Calculated properties

| crystal | system | method | remark | ε(+3/+2) relative to the valence band maximum of bixbyite In2O3 [eV] |
|---|---|---|---|---|
| oxygen vacancy complexed with nitrogen in the vicinity of the interface of amorphous Al2O3 with bixbyite-type In2O3(001) | 4.7 Å away from interface 1, within the bixbyite In2O3 | HISS | one site in one model; a metastable level in HSE06; the same calculation in HSE06 missed its lab check | 1.83 |